First-principles data

When substitutional N on the O site in amorphous In-Zn-O (In:Zn = 1:1) (charge 0, with N bonded to Zn at 1.93 Å, In at 2.08 Å, In at 2.19 Å) is calculated with r2SCAN (remark: a learned potential made the glass), the net atomic charge of that N from Bader analysis is -1.10 e.
We ran rev-vdW-DF2 on H adsorbed on Rh(111) (the most weakly bound atom of an adsorbed layer of 10.6 H atoms/nm² (6 per cell), with the others left on the surface, most stable site) and found that its H local vibrational mode (LVM) frequency, lowest of three, host frozen is 776 cm⁻¹, its median of the three hydrogen vibration frequencies in the rigid-lattice approximation is 787 cm⁻¹ and its wavenumber ν̃ of the highest of three localised hydrogen vibrations in a static lattice is 1126 cm⁻¹.
We ran HSE06 on r2SCAN+rVV10 geometries on antipolar orthorhombic (Pbca) Hf0.5Zr0.5O2 with La on 3.12% of the cation sites, Ga on 3.12% of the cation sites and compensating vacancies on 1.56% of the O sites (stress-free, one quasi-random Hf15Zr15LaGaO63 cell) (remark: not checked against measurements) and found that its energy relative to the polar orthorhombic Pca2_1 phase is -12.5 meV per formula unit.
When a Zn atom (bonded to 4 O and 1 H; to 4 O without the defect; 1.93 Å from the defect) at an O vacancy holding one H (charge -1; as H on metal; the missing O was bonded to 2 In, 1 Ga and 1 Zn; nearest metals Ga at 1.8 Å, Zn at 1.9 Å, In at 2.3 Å, In at 3.5 Å and In at 3.6 Å) in amorphous InGaZnO4 generated with a cooling rate of 270 K/ps is calculated with r2SCAN (remark: such values missed their lab check; a learned potential made the glass; metals trap two of the electrons, and in HSE06 such forms are almost never as stable as charge +1; includes a lasting rearrangement of the glass), the ⁶⁷Zn quadrupolar coupling constant C_Q is 33.7 MHz and the ηQ is 0.67.
We ran HSE06+rVV10 on r2SCAN+rVV10 geometries on single Cu atom on S-deficient freestanding monolayer 1H-MoS2, one S atom removed from the top surface (where it lands from above, in a periodic sheet of 80 atoms) and found that its HOMO energy relative to the vacuum level on the atom's side is -5.58 eV and its bottom empty electronic level, measured from the vacuum level on the side where the atom sits is -4.68 eV.
When electron-impact ion-pair formation from gas-phase AlH(NH2)2 giving Al(NH2)2⁺ and H⁻ is calculated with r2SCAN-D4//ωB97X-D3(BJ) (remark: not checked against measurements), the thermochemical reaction threshold ΔE(0 K) is 9.63 eV.
We ran LDA on Ca-Zr co-doped wurtzite AlN with 16.7% Ca and 16.7% Zr on the cation sites ((0001) film at +2% biaxial strain, one quasi-random Al32Ca8Zr8N48 cell, single domain) (remark: not checked against measurements) and found that its stiffness coefficient C11 is 253 GPa, its stiffness coefficient C12 is 128 GPa, its stiffness coefficient C13 is 116 GPa, its stiffness coefficient C33 is 170 GPa and its stiffness coefficient C44 is 91 GPa.
When Si–N bond cleavage by aqueous OH⁻ in the silicon nitride cluster model Si(NH2)2F-NHSiH3 (no further explicit waters, etchant at 1 mol/L, associative path) is calculated with r2SCAN-D4/SMD//B3LYP-D4 (remark: this method missed its lab check; with so few waters the separated reactants lie too high, so the etchant seems too reactive), the Gibbs energy change ΔG for forming the prereaction complex from the separated reactants at 25 °C is -6.8 kJ/mol, the ΔG_TS1 relative to the sum of the isolated reactants (Si–O bond making, T = 25 °C) is 30.0 kJ/mol, the Gibbs free energy change for forming the intermediate adduct from the separated reactants at 25 °C is -47.4 kJ/mol, the Gibbs free energy ΔG at 25 °C of the second transition state, in which the Si–N bond breaks and H is transferred, referenced to infinitely separated reactants is 17.7 kJ/mol and the ΔG of the product complex vs. separated reactants (25 °C) is -60.6 kJ/mol.
When Zr3Al (Pm-3m) is calculated with RPBE + Boltzmann transport (remark: the same calculation in r2SCAN missed its lab check), the electron-phonon resistivity ρe-ph at T = 295 K is 34.7 μΩ·cm, the electron-phonon resistivity ρe-ph at T = 373 K is 44.8 μΩ·cm and the electron-phonon resistivity ρe-ph at T = 673 K is 84.3 μΩ·cm.
We ran LDA on r2SCAN+rVV10 geometries on the 180° domain wall on (10-10) in wurtzite Ga0.630Sc0.370N (the zigzag inversion boundary IDB*, one random arrangement of 216 sites) (remark: not checked against measurements) and found that its domain-wall energy is 193 mJ/m² and its mean barrier for uniform one-step translation of the domain wall without kinks or nuclei is 301 mJ/m².
When Al on N's site in a stack of amorphous HfO2 between TiN(111) electrodes with 5.2 more O per nm² (in the electrode's outer plane at interface 1, at a site bonded to 6 Ti, 8.6×10¹³ per cm²) is calculated with LAK (remark: one site in one model; the defect moves or rebonds away from this site; includes a wider rearrangement of the stack; not checked against measurements), the formation energy at the electrode's Fermi level (against fcc Al and N2 molecules) is 6.03 eV.
We ran r2SCAN + spin-orbit coupling on Mg2Rh (I4/mmm) (r2SCAN structure) and found that its a-axis ρ₀λ figure of merit in the constant-mean-free-path approximation is 15.0 ×10⁻¹⁶ Ω m², its ρ₀λ product along c (constant mean free path approximation) is 10.8 ×10⁻¹⁶ Ω m² and its ρ×λ figure of merit (constant mean free path, from the isotropic average of the conductivity tensor) is 13.2 ×10⁻¹⁶ Ω m².
We ran scalar-relativistic r2SCAN on a neutral Pd atom interacting with a neutral Pb atom in vacuum (lowest electronic state found) and found that its highest occupied orbital eigenvalue εH at 0.4 Å is -5.48 eV, its highest occupied orbital eigenvalue εH at 0.45 Å is -5.67 eV, its highest occupied orbital eigenvalue εH at 0.5 Å is -5.69 eV, its highest occupied orbital eigenvalue εH at 0.6 Å is -2.65 eV, its highest occupied orbital eigenvalue εH at 0.7 Å is -3.29 eV and its highest occupied orbital eigenvalue εH at 0.8 Å is -4.36 eV.
We ran r2SCAN on an O atom (bonded to 2 Ga and 1 Zn; 3.22 Å from the defect) at interstitial H (charge -1; as a hydroxyl; nearest metals Ga at 2.3 Å, Ga at 2.4 Å, Ga at 2.4 Å, Ga at 2.9 Å and Ga at 3.0 Å) in amorphous gallium zinc oxide with an atomic Ga:Zn ratio of 5:1 (remark: such values missed their lab check; a learned potential made the glass; metals trap two of the electrons, and in HSE06 such forms are almost never as stable as charge +1) and found that its C_Q(¹⁷O) is 5.29 MHz and its ηQ is 0.43.
We ran HSE06 on r2SCAN geometries on an O atom (bonded to 4 In; 3.11 Å from the defect) at an O vacancy holding one H (charge +1; as H on metal; the missing O was bonded to 1 In and 3 Zn; nearest metals In at 2.0 Å, Zn at 2.1 Å, Zn at 2.2 Å, Zn at 2.7 Å and Zn at 3.2 Å) in amorphous indium gallium zinc oxide with an atomic ratio of In:Ga:Zn = 3:1:1 (remark: such values missed their lab check; a learned potential made the glass; the sign means little, as η is near 1) and found that its C_Q(¹⁷O) is -2.60 MHz.
We ran ωB97X-D3(BJ) on gaseous SnMe3(CH2Ph) (name: (benzyl)trimethyltin) and found that its minimum center–ligand bond length r(Sn–C) is 2.132 Å, its longest center-to-ligand Sn–C distance is 2.155 Å, its smallest C–Sn–C bond angle is 108 degrees and its widest angle at tin between two Sn–C bonds is 111 degrees.
When Zr(Ba) in tetragonal perovskite barium metatitanate (with the pure elements as reservoirs) is calculated with HSE06 (remark: the perfect host is probably unstable at 0 K; a hybrid suits this metal reservoir poorly; not checked against measurements), the defect formation energy with EF halfway between the VBM and CBM is -1.87 eV, the stable charge state q at midgap EF is 2 e, the formation energy (charge +2, Fermi level at VBM) is -5.24 eV and the formation energy (charge +1, Fermi level at VBM) is -1.97 eV.
We ran transition-state theory on rev-vdW-DF2//r2SCAN+rVV10 on the etch step *MoF + *F → MoF2(g) (the Mo is an adatom, and takes F from the terrace) on Mo(110) with 3.6 F per nm² on its terrace (1.12 nm² cell) (remark: not checked against measurements; a higher saddle may lie on the way; the products lie above the transition state) and found that its log10 of the rate constant for crossing the barrier (in s⁻¹) at 25 °C is 0.1, its log10 of the rate constant for crossing the barrier (in s⁻¹) at 250 °C is 5.3 and its log10 of the rate constant for crossing the barrier (in s⁻¹) at 600 °C is 8.1.
We ran r2SCAN on an O vacancy (charge +1; the missing O was bonded to 2 In and 2 Ga; nearest metals Ga at 1.8 Å, In at 2.1 Å, In at 2.2 Å, Ga at 2.5 Å and Ga at 3.8 Å) in amorphous In-Ga oxide (In:Ga = 1:2) (remark: not checked against measurements; a learned potential made the glass; this form is never the stable one in HSE06) and found that its standard deviation σ of the entire In, Ga and H hyperfine pattern in ESR is 68.1 mT, its residual In, Ga and H hyperfine-induced ESR width without the dominant nucleus (SD of the full spectrum about its centre) is 32.5 mT and its spin-density participation ratio normalised to a cell of about 180 atoms is 0.043.
When a lone C ad-atom on Pd(111) is calculated with transition-state theory on RPBE with PBEsol's prefactor (remark: the same calculation in r2SCAN+rVV10 missed its lab check on barriers; the program warned about an electronic state; the slab's magnetism may be an artefact), the adatom hop rate per path along the easy diffusion direction at 25 °C is 1100 s⁻¹, the adatom hop rate per path along the easy diffusion direction at 100 °C is 120000 s⁻¹, the adatom hop rate per path along the easy diffusion direction at 250 °C is 2.4e+07 s⁻¹ and the adatom hop rate per path along the easy diffusion direction at 400 °C is 4.6e+08 s⁻¹.
We ran HSE06 on r2SCAN+rVV10 geometries on a free-standing (110) film of 6 cation layers cut from tetragonal (P42/nmc) ZrO2 (indexed on a 3.6 × 3.6 × 5.2 Å cell, with 1 H2O taken up on each face per 26 Å² cell) (remark: not checked against measurements; it may have no barrier to the lower form; sensitive to the arrangement of H; only metastable) and found that its absolute vacuum-level difference between the two surfaces is 0.09 eV and its change in ionization potential relative to the bare film (from the bulk VBM, averaged over both surfaces) is -0.96 eV.
When H(i) in iridium(IV) oxide (IrO2) (P42/mnm) (most stable site, H next to 1 O, H taken from H2 gas) is calculated with PBEsol on rescaled r2SCAN geometries (remark: not checked against measurements), the solution energy without ZPE correction is 0.09 eV and the heat of solution with the ZPE correction calculated in r2SCAN is 0.28 eV.
We ran a collision-limit estimate on PBE0-D3(BJ) on the gas-phase reaction AlH2(NCO) → AlH2 + NCO (remark: not checked against measurements) and found that its log10 of an upper bound on the high-pressure rate constant in s⁻¹ at 200 °C is -37.8, its log10 of an upper bound on the high-pressure rate constant in s⁻¹ at 300 °C is -28.0 and its log10 of an upper bound on the high-pressure rate constant in s⁻¹ at 400 °C is -21.2.
When the MoF3 + S channel of gas-phase MoSF3 dissociation is calculated with ωB97M-V//ωB97X-D3(BJ) (remark: not checked against measurements), the bond dissociation energy at 0 K is 3.62 eV.
When Mo(B) in cubic boron monoarsenide (charge +1, 2 unpaired electrons) is calculated with PBEsol (partly with r2SCAN force constants) + T-matrix (remark: not checked against measurements; leaves out scattering by the defect's spin or reorientation; from a small supercell, whose images affect the defect strongly), the resonance frequency for phonon scattering is 2.3 THz.
We ran HSE06 + a hydrogenic model with r2SCAN's band mass on Bi(Si) in diamond cubic elemental silicon (Fd-3m) (remark: spin-orbit coupling matters here, and is left out; this method missed its lab check) and found that its donor level (0/+) above Ev is 1.11 eV and its donor level (0/+) below Ec is 0.03 eV. In experiments on Si (Fd-3m), the defect level below the conduction band is 0.069 eV (for Bi, donor, ground state). In experiments on Si (diamond, Fd-3m), the defect level below the conduction band is 0.069 eV (for Bi, 300 K, donor).
We ran r2SCAN+rVV10 on the reaction O-SiMe2(NMe2)* + H2O → O-SiMe2(OH)* + HNMe2 (co-reactant's ligand exchange; following O-H* + SiMe2(NMe2)2 → O-SiMe2(NMe2)* + HNMe2; the grafted Si is bonded to one O of the surface) on hydroxylated monoclinic HfO2(-111), with 2.3 terminal OH and 2.3 bridging OH per nm² (1.31 nm² cell) (remark: this method missed its lab check on barriers; a higher saddle may lie on the way; the barrier may be largely the molecule's release from another site) and found that its forward reaction barrier from the adsorbed state is 2.42 eV, its ETS − E(separated reactants) is 1.11 eV and its Eb,rev referenced to the adsorbed products is 2.23 eV.
When the adsorbed product of the step SiMe3* → SiMe2* + Me* (earlier: SiMe3(NMe2) dissociates at its bond to NMe2) on uncovered (111) face of copper (coverage 1.14 per nm²) is calculated with r2SCAN on r2SCAN+rVV10 geometries (remark: the product may have lower forms), the work function Φ of the adsorbate/substrate system is 3.75 eV.
When YNiAl (P-62m) (r2SCAN structure) is calculated with LAK + Boltzmann transport with a constant relaxation time (remark: the same calculation in r2SCAN missed its lab check on Hall coefficients for a constant mean free path; a component's sign depends on the scattering that is assumed; so anisotropic that a polycrystal's value can lie far from the mean), the ordinary RH at 295 K (H ∥ a, low-field limit, negative if electron-like) is 1.95 ×10⁻¹⁰ m³/C, the low-field ordinary RH (295 K, H ∥ c) is 0.117 ×10⁻¹⁰ m³/C and the direction-averaged initial slope dρ_H/dB of the ordinary Hall resistivity at 295 K (negative if electron-like) is 1.34 ×10⁻¹⁰ m³/C.
When the gas-phase reaction AlH2(NH2) → AlH + NH3 is calculated with PBE0-D3(BJ) (remark: not checked against measurements), the reaction enthalpy change, ΔH_rxn (298 K) is 213.7 kJ/mol and the reaction entropy ΔSr (298 K, 1 bar) is 129 J/(mol K).
When the initial uptake of (cyclopentadienyl)tris(dimethylamido)hafnium after the inhibitor C6H6 (100 Pa; a layer with a one-molecule gap in each cell wherever it stays) on clean W(110) surface versus an a-SiO2 surface with 4.1 OH groups per nm² (precursor at 10 Pa) is calculated with transition-state theory on rev-vdW-DF2//r2SCAN+rVV10 (no better than guessing on published processes) (remark: this method missed its lab check on sticking probabilities; first steps on ideal surfaces, not a film's selectivity; one patch of a glass that a learned potential made; the limits are for a further step that takes 1 s or no time; the slab has a lower form; this approach missed its lab check on selectivity; uptake on W(110) is rough), the lower bound on log10 of the ratio of uptake rates, W(110) to SiO2, at 150 °C is -3.8 and the upper bound for the uptake rate on W(110) relative to that on SiO2, as log10, at 150 °C is 0.0.
We ran a collision-limit estimate on PBE0-D3(BJ) on the gas-phase reaction GeH2(NMe3) → GeH2 + NMe3 (remark: not checked against measurements) and found that its log10 of an upper bound on the high-pressure rate constant in s⁻¹ at 200 °C is 4.4, its log10 of an upper bound on the high-pressure rate constant in s⁻¹ at 300 °C is 6.6 and its log10 of an upper bound on the high-pressure rate constant in s⁻¹ at 400 °C is 8.2.